DFT results

compound & space group & system & functional & remark & result \\
\hline
unsupported 6-cation-layer ZrO$_2$ (101) slab cleaved from the tetragonal P42/nmc phase & - & Miller indices based on a 3.6 × 3.6 × 5.2 Å unit cell, unpassivated, 1 Ba_Zr + 1 V_O per 45 Å² cell, Ba in the first subsurface cation layer & one-shot HSE06 on r²SCAN+rVV10 orbitals and geometries & not checked against measurements & Ba incorporation energy per Ba (rock-salt BaO in, monoclinic ZrO$_2$ out) -0.004 eV per Ba \\
additional rhodium atom in the amorphous AlN matrix & - & total charge +2, E$_F$ halfway between the band edges, sample mean over cells with the metal at each cell's lowest-energy site & r²SCAN+rVV10 on r²SCAN geometries & not checked against measurements; a learned potential made the glass; charge or spin leaves the guest in some cells & heat of solution relative to bulk Rh 3.38 eV; solution energy relative to a free Rh atom -2.41 eV \\
gas-phase abstraction Ru(butadiene)(ethylbenzene) + O -> Ru(cyclo[C(CHCH$_3$)CHCHCHCHCH])(CH$_2$CHCHCH$_2$) + OH & - & PhEt: ethylbenzene & ωB97M-V//ωB97X-D3(BJ) & this method missed its lab check on transition metals' reaction enthalpies & reaction enthalpy ΔH$_r$ (298 K) -52.3 kJ mol⁻¹; Gibbs free energy change for the reaction at 100 °C and 1 bar -63.3 kJ mol⁻¹; Gibbs free energy change for the reaction at 200 °C and 1 bar -66.6 kJ mol⁻¹; Gibbs free energy change for the reaction at 300 °C and 1 bar -70.2 kJ mol⁻¹; Gibbs free energy change for the reaction at 400 °C and 1 bar -73.8 kJ mol⁻¹ \\
hydroxylated m-HfO$_2$($\bar{1}$11) with 2.3 terminal OH, 2.3 bridging OH and 2.3 H$_2$O per nm² & - & N atom (in C8H26N4Zr; bonded to H, 2 C and Zr; donating an H bond to O; one of 2 alike) of reacted Zr(NMe2)4 (turned into C8H26N4Zr (with H2 from the slab, on O)), at a coverage of 0.76/nm² & PBEsol ΔSCF on r²SCAN+rVV10 geometries & its lab check passed, but had no case like this; other products may be lower & N 1s binding energy (referenced to the vacuum level of the adsorbate-free surface, calibrated to one measured line) 404.70 eV \\
bare a-InGaZnO$_4$ & - & In atom (bonded to O of the surface) of adsorbed InCp (with a ligand detached from its metal), at a coverage of 0.86/nm² & r²SCAN ΔSCF on r²SCAN+rVV10 geometries & its lab check passed, but had no case like this; one small patch, and a learned potential made the glass; partly dissociated, with a bond stretched by over 18% & In 3d5/2 chemical shift referenced to the substrate's own In 3d5/2 line 0.63 eV; initial-state contribution to the substrate-referenced indium 3d5/2 binding-energy shift 0.44 eV; core-hole screening contribution to the In 3d5/2 BE shift relative to the substrate signal 0.19 eV \\
amorphous InGaZnO_x (In/Ga/Zn molar ratio 3/2/1) & - & O atom (bonded to 1 In, 2 Ga and 1 Zn; to 2 Ga and 1 Zn without the defect; 3.82 Å from the defect) at an O vacancy (charge +2; the missing O was bonded to 1 In, 2 Ga and 1 Zn; nearest metals Zn at 2.4 Å, Ga at 2.5 Å, In at 2.8 Å, Ga at 2.9 Å and Ga at 3.5 Å) & r2SCAN & such values missed their lab check; a learned potential made the glass & oxygen-17 quadrupolar coupling C_Q 3.10 MHz; η$_Q$ 0.59 \\
amorphous In-Ga-Zn oxide (In:Ga:Zn = 2:1:1) & - & O atom (bonded to 3 In and 1 Zn; 3.95 Å from the defect) at an O vacancy holding two H (charge 0; as two H on metals; the missing O was bonded to 1 In, 2 Ga and 1 Zn; nearest metals Ga at 1.7 Å, Zn at 1.8 Å, In at 2.2 Å, Ga at 3.1 Å and In at 3.7 Å) & r2SCAN & such values missed their lab check; a learned potential made the glass & oxygen-17 quadrupolar coupling C_Q 2.62 MHz; η$_Q$ 0.82 \\
monoclinic (P21/c) ZrO2 with Ga on 3.12% of the cation sites and V on 3.12% of the cation sites & - & stress-free, one quasi-random Zr30GaVO64 cell & r²SCAN+rVV10 & - & average dynamical charge of Ga, Born (transverse) 3.70 e; average dynamical charge of Zr, Born (transverse) 5.32 e; average dynamical charge of V, Born (transverse) 5.51 e; average dynamical charge of O, Born (transverse) -2.64 e \\
TiSi & Pnma & titanium-site bismuth & optB86b-vdW on r²SCAN geometries & not checked against measurements & Bi impurity formation energy, referenced to bulk Bi and bulk Ti 5.59 eV \\
clean β-Ga$_2$O$_3$(010) surface & - & surface O atom (bonded to 2 Ga, and to Al of the adsorbate; level with the adsorbate-free surface's top heavy atom) beside reacted AlEt3 (split into C4H10Al (on Ga and O) and C2H5 (on Ga)), at a coverage of 0.73/nm² & r²SCAN+rVV10 & the surface is metastable, as it has a lower form; other products may be lower & min. O-Ga bond distance 1.90 angstrom; longest O–Ga bond 1.93 angstrom; O(surface)-Al(adsorbate) bond distance 1.76 angstrom \\
Al3Sc & Pm-3m & free-standing 1.3 nm thick (110) film, 9 atomic layers, both faces Al-terminated, with 4.2 N atoms/nm² adsorbed in an ordered layer on the top face & r2SCAN & - & optimized spacing between layers 1 and 2, counted from the top surface 1.351 angstrom; optimized spacing between layers 2 and 3, counted from the top surface 1.555 angstrom; optimized spacing between layers 3 and 4, counted from the top surface 1.478 angstrom \\
bixbyite In$_2$O$_3$ & - & indium-site ruthenium, S$_6$ In site, charge state +2, 3 unpaired electrons, phonon scattering by free carriers neglected, 1e20 cm⁻³ defects & PBEsol (partly with r²SCAN force constants) + T-matrix and Boltzmann transport & the same calculation in r2SCAN missed its lab check on dopants that give free carriers; the defect's scattering is probably a little low; leaves out scattering by the defect's spin or reorientation; the change in the bonds probably reaches beyond the atoms calculated & mean phonon scattering rate at 0.5 THz due solely to defect-induced IFC changes 0.020 ns⁻¹; mean phonon scattering rate at 1 THz due solely to defect-induced IFC changes 0.30 ns⁻¹; mean phonon scattering rate at 1.5 THz due solely to defect-induced IFC changes 1.5 ns⁻¹; mean phonon scattering rate at 2 THz due solely to defect-induced IFC changes 6.4 ns⁻¹; mean phonon scattering rate at 3 THz due solely to defect-induced IFC changes 49 ns⁻¹; mean phonon scattering rate at 4 THz due solely to defect-induced IFC changes 64 ns⁻¹ \\
gaseous Y(NH2)(NMe2)2 & - & name: amidobis(dimethylamido)yttrium & ωB97M-V//ωB97X-D3(BJ) & - & weight of N-centered 2p orbitals in the vertical-ionization hole orbital 73 %; weight of H-centered 1s orbitals in the vertical-ionization hole orbital 18 %; r.m.s. radius of the orbital that loses an electron on vertical ionisation 1.8 angstrom \\
an N dangling bond (backed by two Ga and one Al) with Se in place of the N near the interface of Si3N4 on the polar faces of Al0.25Ga0.75N & - & 1.1 Å into the Al0.25Ga0.75N from interface 2, the N face, (000-1), of Al0.25Ga0.75N against Si3N4 & HSE06 & one site in one model; shallow levels aren't counted & stable charge state across the Al$_{0.25}$Ga$_{0.75}$N band gap 0.00 e \\
a-InGaO (In:Ga = 2:1) & - & In atom (with a share of the trapped electrons; neighbours O at 2.07, 2.12 and 2.21 Å; nearest metal Ga at 2.58 Å; 1.93 Å from the defect) at an O vacancy holding one H (charge -1; as H on metal; the missing O was bonded to 2 In and 2 Ga; nearest metals In at 1.9 Å, Ga at 1.9 Å, Ga at 2.1 Å, In at 2.6 Å and Ga at 3.5 Å) & r²SCAN ΔSCF & not checked against measurements; a learned potential made the glass; metals trap two of the electrons, and in HSE06 such forms are almost never as stable as charge +1; without the cell's charged background, about 0.2 eV higher per unit of positive charge & E$_B$(In 3d) − ⟨E$_B$(In 3d, defect-free film)⟩ -0.36 eV \\
SiBr$_3$N(CH$_3$)$_2$/HfSi(210) (Si termination, lattice parameters b < c < a) & - & - & r²SCAN+rVV10//rev-vdW-DF2 & the same calculation in rev-vdW-DF2 missed its lab check on binding energies & harmonic Gibbs free energy of adsorption at 10 Pa and 200 °C 0.24 eV; harmonic Gibbs free energy of adsorption at 10 Pa and 300 °C 0.52 eV; harmonic Gibbs free energy of adsorption at 10 Pa and 400 °C 0.80 eV \\